Computed values

Formula	Symmetry	Theory	Calculated Eg [eV]
cesium lead tribromide	Cmcm	LDA	2.55